First-principles data

At the DFT-PBEsol level, Mo2CoNi3Si6 in Pm shows a ΔE_f of -0.3 eV/atom. At the DFT (LDA) level, the Hf-Cu-In compound HfCu2In in Fm-3m, #225 (remark: doubtful: it includes the strain energy of another functional's geometry) shows a ΔE_f of -0.2 eV/atom. At the DFT-HSE06 level, FeCo3Pd2 in P-3m1 (remark: doubtful: it includes the strain energy of another functional's geometry) shows a ΔE_f of -0.2 eV/atom. At the DFT-HSE06 level, BaCaZnAs2 in Cmc21 shows a ΔE_f of -1.1 eV/atom. At the DFT-HSE06 level, Al2InP2Sb in I-4m2, #119 shows a ΔE_f of -0.4 eV/atom. According to DFT-PBEsol, MgVO3 (magnesium vanadium oxide) in Cmcm, #63 has a ΔE_f of -2.6 eV/atom. According to SevenNet-0 (machine-learned potential), the Co-Pt-Ni-Al compound Co2Pt2NiAl5 in Amm2, #38 (remark: doubtful: it relaxed to a cell whose proportions differ from the given one's by over 8%) has a ΔE_f of -0.8 eV/atom. At the rVV10 level, Mo2SeTe3 in P2/m, #10 shows a ΔE_f of -0.3 eV/atom.